Simulation summary

[HSE06 hybrid DFT] LuTi2InC (P4/mmm), fixed ScTi2InC cell: lowest zone-centre optic mode frequency (negative when imaginary) = 120.0 cm^-1
[HSE06 hybrid DFT] CaPtBr6 (R-3): theoretical Eg = 2.43 eV